First-principles data

Within r2SCAN, FeIr2Mg2 (space group C2/m, No. 12) is found to have a density of 10.19 g/cm³, an energy above competing phases of 93 meV/atom, a cohesive energy of 4.71 eV/atom and a states at Fermi level of 0.66 per eV per atom.